Computed values

We ran r2SCAN+SOC on Y2CuTe [R3m] and found that its average DOS within approximately ±0.2 eV of the Fermi level is 0.743 states/eV per atom and its average band velocity magnitude at EF is 2.939 10⁵ m/s.
When PtAu2 [Cmcm] is calculated with HSE06, the average DOS within approximately ±0.2 eV of the Fermi level is 0.242 states/eV per atom.
We ran SCAN on L12 TiPd3 [Pm-3m] and found that its average DOS within approximately ±0.2 eV of the Fermi level is 0.433 states/eV per atom and its average band velocity magnitude at EF is 2.402 10⁵ m/s.
We ran HSE06 on TiRh2Zn [Fm-3m] and found that its average DOS within approximately ±0.2 eV of the Fermi level is 0.092 states/eV per atom.